- BaMn2Sn2 in I4/mmm: DFT (PBEsol) volume 24.4 Å³ per atom